Simulation summary

crystal, symmetry, system, theory, remark, result
bare (111) facet of bixbyite-structured In2O3, -, "ligand transfer O* + CF4 → O-CF3* + F*, which hands F to a top In atom (originally bonded to 5 O), 1.78 nm² cell", HSE06-D3(BJ)//r²SCAN+rVV10, not checked against measurements; the ligand ends on another atom, product energy with respect to the separated reactants -1.79 eV
K_i in amorphous WSi2, -, "relaxed from the largest voids, mean over sites", RPBE on r²SCAN geometries, not checked against measurements; a learned potential made the glass, formation energy in the K-rich limit (bulk K reference) 3.11 eV
ZrSi2, Cmcm, "randomly placed Cl atoms on Si sites, 5.9 per 100 lattice sites, or 9% of the Si sites", GGA-PBEsol, -, shortest Cl–Cl distance 2.84 Å; shortest Cl–Zr distance 2.49 Å; shortest Cl–Si distance 2.48 Å; shortest Zr–Zr distance 3.49 Å; shortest Zr–Si distance 2.61 Å; shortest Si–Si distance 2.36 Å
all-amorphous SiO2-on-InGaZnO4 stack, -, "O atom (bonded to 1 Ga at 1.89 Å, 1 W at 1.90 Å and 1 In at 2.22 Å; bonded to the added W; 6.3 Å into the amorphous InGaZnO4 from the other interface) at W on Ga's site with added H (charge +3; spin moment 1 μB; 6.8 Å into the amorphous InGaZnO4 from the interface) in a stack", PBEsol ΔSCF on HSE06 geometries, atoms' shifts narrowly missed their lab check; one small model of the interface; the mean of any spin-split line; includes a wider rearrangement of the stack; an unsure alignment, O 1s BE shift vs. the same atom without the defect 1.24 eV
bare β-Si3N4(0001), -, "surface Si atom (bonded to H and 3 N; 0.2 Å below the adsorbate-free surface's top heavy atom; one of 2 alike) beside reacted GeH4 (split into GeH3 (on N and Si) and H (on Si)), coverage 0.67 per nm²", HSE06 ΔSCF on r²SCAN+rVV10 geometries, "its lab check passed, but had no case like this; the surface is metastable, as it has a lower form; other products may be lower", "Si 2p3/2 core ionization energy (relative to the vacuum level of the surface with no adsorbate, calibrated using one experimental peak) 107.17 eV; ΔBE(Si 2p3/2) vs. the substrate peak 0.36 eV"
zinc-blende aluminium arsenide, -, "pair made of tellurium substituting for arsenic and interstitial hydrogen, charge 0, C3v symmetry, atom: the defect's H, with 1 Al as neighbours", r²SCAN, -, on-site force constant along the stiffest axis (all other atoms fixed) 8.77 eV/Å²; self-force constant along the middle principal axis with the rest of the lattice frozen 1.96 eV/Å²; lowest eigenvalue of the single-atom Hessian (all other atoms frozen) 1.95 eV/Å²; decrease in harmonic zero-point energy on replacing hydrogen with deuterium 54 meV
adsorbed HBr on a bare monoclinic WO3 (001) surface, -, "coverage 0.92 per nm², intact", r²SCAN+rVV10, "at best metastable, as a reacted form is lower in r2SCAN+rVV10", "Q_Bader(adsorbate), net 0.06 e; adsorption-induced vacuum level shift -0.11 eV"
0.25 ML O(fcc)/Ir(111)-(2×2), -, "Cl atom (bonded to Ir of the surface) of reacted WOCl4 (split into Cl3OW (on Ir and O) and Cl (on Ir)), coverage 0.98 per nm²", r²SCAN ΔSCF on r²SCAN+rVV10 geometries, "its lab check passed, but had no case like this; other products may be lower", "Cl 2p3/2 core-level binding energy (CLBE, Fermi-level reference, aligned to one measured peak) 196.82 eV"
"vacancy-compensated Ca-doped Hf0.5Zr0.5O2 (monoclinic, P21/c) with 6.25% Ca on cation sites and 3.12% vacancies on O sites", -, "clamped to the polar phase's (001) plane at +2% biaxial strain, in its own lowest orientation, one quasi-random Hf15Zr15Ca2O62 cell", HSE06 on r²SCAN+rVV10 geometries, not checked against measurements, "energy of the highest filled state with respect to the polar Pca2_1 film's, with the anions as the alignment reference 0.05 eV; CBM position referenced to the CBM of the polar Pca21 film, using anion alignment 0.33 eV"
"amorphous multicomponent oxide with In, Ga and Zn cations in a mole ratio of 2:1:1", -, "In atom (bonded to 5 O at 2.00 to 2.36 Å), defect-free, quenched sample 8", r²SCAN, "such values missed their lab check, which had only other elements; a learned potential made the glass", quadrupole coupling constant C_Q of ¹¹⁵In -221 MHz; EFG tensor asymmetry 0.58
wurtzite gallium(III) nitride, P6_3mc, "pair made of calcium substituting for gallium and a nitrogen vacancy defect, charge +1, spin 1/2, about Cs symmetry, nucleus: Ga with 4 N at 1.92 to 1.98 Å, 3.02 Å from the atom with the most spin, mean of 2 alike", HSE, "rough, as it's sensitive to the k-mesh; the isotropic part lacks core polarization", ⁶⁹Ga isotropic hyperfine coupling 23.7 MHz; Ga-69 dipolar hyperfine constant A_dip (A∥ = A_iso + 2A_dip) 1.92 MHz
tungsten(IV) selenide, -, "primary knock-on tungsten atom, 2H polytype, bonded to 6 Se, 150-atom cell at 0 K, at r2SCAN+rVV10's lattice, kicked about 3° off [0001], 48° from pointing at a bonded neighbour, on a line that passes 0.2 Å from the Se atom 4.9 Å ahead", r²SCAN molecular dynamics, not checked against measurements, TDE for any surviving defect 16.4 eV; TDE for Frenkel pair production (PKA or any other atom) 16.4 eV